the gas-phase reaction Ru(CO)5 → Ru(CO)4 + CO was studied in PBE0-D3(BJ) (remark: the same calculation in ωB97M-V missed its lab check), where its reaction enthalpy at 298 K equals 140.5 kJ/mol and its reaction entropy at 298 K and 1 bar equals 164 J/(mol K). Within PBE0-D3(BJ)//ωB97X-D3(BJ), the gas-phase dissociative electron attachment e⁻ + RuBr3 → RuBr2⁻ + Br (remark: not checked against measurements) is found to have a thermochemical threshold energy at 0 K of -0.57 eV. The reaction N-H* + Hf(OiPr)4 → N-Hf(OiPr)3* + iPrOH (Hf(OiPr)4 = tetraisopropoxohafnium) at a full inhibitor layer of acetic acid (bound by AcOH + NH2* → C2H3O2* + NH3; 4.3 per nm²), less one molecule per cell, on amorphous Si₃N₄ surface with 4.3 NH₂ nm⁻² and 4.3 NH nm⁻² (1.16 nm² supercell, gas pressure 10 Pa) was studied in transition-state theory on r2SCAN+rVV10 (remark: not checked against measurements; its edge-sharing tetrahedra may be unusually reactive; one patch of a glass that a learned potential made; the slab has a lower form; with estimated vibrations), where its log10 of the reverse rate constant in s⁻¹ (250 °C) equals 9.4 and its log10 of the reaction probability per collision (250 °C) equals -7.5. Within optB88-vdW//rev-vdW-DF2, cleavage of Ti(CH₃)Cl* into TiCl* and CH₃* on γ-TiAl(110) terminated by Al (remark: this method puts whole depositions too far uphill) is found to have a reaction energy (each species adsorbed separately) of 0.68 eV. Within rev-vdW-DF2//r2SCAN+rVV10, an inhibitor layer of butyl(dimethylamino)dimethylsilane (bound by SiMe2(nBu)(NMe2) → SiC8H20N* + ½ H2) on bare Mo(110) (1.54 nm² cell) (remark: r2SCAN+rVV10 missed its lab check on layers' densities and losses) is found to have a reaction energy per added molecule (from 0 to 0.7 per nm²) of -1.73 eV, a reaction energy per added molecule (from 0.7 to 1.3 per nm²) of -1.56 eV and a reaction energy per added molecule (from 1.3 to 2 per nm²) of -0.67 eV. Within optB88-vdW//rev-vdW-DF2, decomposition of adsorbed CH₃N(CH)CH₂ to adsorbed CH₃NCH and adsorbed CH₂ on the Cu(111) surface (remark: not checked against measurements) is found to have a reaction energy (each species adsorbed separately) of 0.57 eV. An O atom (bonded to 2 In and 2 Ga; 3.51 Å from the defect) at interstitial H (charge -1; as a hydroxyl; nearest metals Ga at 2.5 Å, In at 2.6 Å, Ga at 2.6 Å, In at 2.8 Å and Ga at 2.9 Å) in amorphous oxide of In and Ga in the atomic ratio 1:2 was studied in HSE06 on r2SCAN geometries (remark: such values missed their lab check; a learned potential made the glass; metals trap two of the electrons, and in HSE06 such forms are almost never as stable as charge +1; includes a lasting rearrangement of the glass), where its quadrupole coupling C_Q of ¹⁷O equals -3.66 MHz. Within r2SCAN on r2SCAN+rVV10 geometries, a surface O atom (bonded to 2 Hf; 0.3 Å below the surface's top heavy atom; one of 8 alike) of bare monoclinic HfO2(001) (remark: the surface is metastable, as it has a lower form) is found to have a Bader charge of O (ground state) of -1.28 e and a Bader charge of O (with the core hole, counting its charge) of -0.76 e. AlCl₃(ads) → AlCl₂(ads) + Cl(ads) on Al-terminated Al₃Ti(110) was studied in rev-vdW-DF2 (remark: this method puts whole depositions too far uphill), where its reaction energy (each species adsorbed separately) equals 0.20 eV. An O vacancy (charge +1; the missing O was bonded to 2 In and 1 Zn; nearest metals Zn at 1.7 Å, In at 2.1 Å, In at 2.1 Å, Zn at 2.9 Å and Zn at 3.2 Å) in amorphous oxide of In and Zn in the atomic ratio 1:2 was studied in HSE06 on r2SCAN geometries (remark: not checked against measurements; a learned potential made the glass; this form is never the stable one in HSE06), where its standard deviation of the whole ESR pattern from In, Ga and H hyperfine splittings equals 79.4 mT, its standard deviation of the whole ESR pattern from In, Ga and H hyperfine splittings (without the nucleus that adds most) equals 17.8 mT and its participation ratio of the spin (as a share of a cell of about 160 atoms) equals 0.081. An F atom (bonded to Ti, and to Rh of the surface; one of 3 alike) of intact adsorbed TiF4 on adsorbate-free Rh (111) facet (surface coverage 1.01 nm⁻²) was studied in r2SCAN ΔSCF on r2SCAN+rVV10 geometries (remark: its lab check passed, but had no case like this), where its core-level F 1s binding energy (from the Fermi level, calibrated to one measured line) equals 683.48 eV. Within r2SCAN, the tetragonal (P42/nmc) phase of ZrO₂ with cation-site Y on 3.12% of cation sites and anion-site F on 1.56% of anion sites (fully relaxed, single Zr₃₁YO₆₃F SQS) (remark: not checked against measurements) is found to have a mean optical permittivity of 5.01. Within DD-PBE0 on r2SCAN geometries, an extra Sb atom in fluorosilicate glass (SiOF) with 7% F (charge +2, Fermi level at mid-gap, mean over cells' lowest sites) (remark: not checked against measurements; the glass is a bond-switching model) is found to have a solution energy (against a free Sb atom) of 1.70 eV. gaseous WO2H (name: hydridodioxotungsten) was studied in binary-encounter-Bethe (BEB) theory on Hartree-Fock orbitals with an ωB97M-V threshold (remark: not checked against measurements; Hartree-Fock's electronic state may differ from DFT's), where its total electron-impact ionization cross section at 10 eV equals 0.0259 Å², its total electron-impact ionization cross section at 12 eV equals 0.157 Å², its total electron-impact ionization cross section at 15 eV equals 0.544 Å², its total electron-impact ionization cross section at 20 eV equals 2.08 Å², its total electron-impact ionization cross section at 30 eV equals 4.35 Å² and its total electron-impact ionization cross section at 50 eV equals 6.33 Å². a parallel bilayer of BN in Ab Ab stacking (at 0.5 GPa vertical pressure, sites listed from the bottom up, capitals for anions) was studied in LDA (remark: not checked against measurements), where its energy (enthalpy) relative to Ab Bc stacking equals 32.17 meV per unit cell and its interlayer spacing between the facing atomic planes equals 3.504 Å. Within DD-PBE0 on HSE06 geometries, the V(Si)–V(Ge) pair in zinc blende SiGe (an ordered alloy, charge +1, spin 1/2, about Cs symmetry, nucleus: Si with 4 Ge at 2.39 to 2.42 Å, 3.94 Å from the atom with the most spin, mean of 2 alike) is found to have a net spin on the atom (in its Voronoi cell) of 0.024 electrons. Alᵢ in wurtzite cadmium sulphide was studied in DD-RSH-CAM (remark: a further charge may be stable; a lower state may be missing; this method missed its lab check), where its lowest stable charge equals 0.00 e. MoOCl4 adsorbed on Si(100)-(2×1), with one OH and one H on each dimer, and every OH on the same side of the row (coverage 0.85 per nm², intact) was studied in r2SCAN+rVV10 (remark: the gap nearly closes, so it's sensitive to the cell and method; at best metastable, as a reacted form is lower in r2SCAN+rVV10), where its deformation energy of the surface equals 0.24 eV, its deformation energy of the adsorbate equals 0.25 eV, its interaction energy of the deformed adsorbate and surface equals -1.82 eV, its nonlocal dispersion term of the adsorption energy equals -0.46 eV, its zero-point energy change on adsorption equals 0.01 eV and its highest harmonic wavenumber of the adsorbate equals 1046 cm-1. Within rev-vdW-DF2, CH2CHCCH adsorbed on Ni/Si-terminated NiSi(010) (axes b < a < c) is found to have a shortest bond from adsorbate C to surface Si of 1.86 Å, a shortest bond from adsorbate C to surface Ni of 2.12 Å, a C-H bond length within the adsorbate of 1.10 Å and a longest C-C bond length within the adsorbate of 1.50 Å. The reaction H* + H* → H2(g) (recombinative desorption) at neighbouring atoms of two dimers in one row (Ge-H and Ge-H) on otherwise clean Ge(001)-2x1, the first atom's dimer partner being one P atom (surface cell area 2.56 nm²) was studied in rev-vdW-DF2//r2SCAN+rVV10 (remark: r2SCAN+rVV10 missed its lab check on barriers), where its activation barrier equals 1.33 eV and its reverse barrier (from the adsorbed products) equals 0.42 eV. gaseous TiH(NEtMe)3 was studied in PBE0-D3(BJ), where its Ti-H distance (centre to ligand) equals 1.743 Å, its Ti-N distance (centre to ligand) equals 1.878 Å, its intrinsic atomic orbital charge on the central Ti equals 1.21 e and its Bader charge on the central Ti equals 2.03 e. Within r2SCAN+rVV10, a free-standing (001) slab of polar orthorhombic (Pca21) ZrO₂ with 6 cation layers (polar axis [001], (1×2) surface cell of 53 Å² with 3 × (OH⁻ adsorbed on the P+ surface, H⁺ on the P− surface)) (remark: not checked against measurements) is found to have a mean bond length of OH bound to 2 cations (at the polarization's negative face) of 2.22 Å and a mean Bader charge of OH bound to 2 cations (at the polarization's negative face) of -0.69 e. Within RPBE//r2SCAN+rVV10, the ligand transfer O* + BBr3 → O-BBr2* + Br*, which hands Br to a top In atom (originally bonded to 5 O) on bare bixbyite In2O3(111) (1.78 nm² cell) (remark: not checked against measurements; a higher saddle may lie on the way; the barrier may be largely the molecule's release from another site; the ligand ends on another atom; the saddle covers only a later part of the step) is found to have an activation barrier (from the adsorbed state) of 0.65 eV and a transition-state energy (relative to the separated reactants) of -0.64 eV. Within RPBE//r2SCAN+rVV10, the reaction Ge-H* + SiCl4 → Ge-SiCl3* + HCl (ligand exchange on a hydrogen-ended surface) on H-passivated Ge(100)-(2×1), each dimer atom bonded to one H (surface cell area 1.28 nm²) (remark: not checked against measurements) is found to have an adsorption energy before reaction (negative if bound) of 0.38 eV, a reaction energy (from the separated reactants to the separated products) of 0.67 eV, a reaction energy (from the separated reactants to the adsorbed products, before desorption) of 0.94 eV and a desorption energy of the gaseous product of -0.27 eV.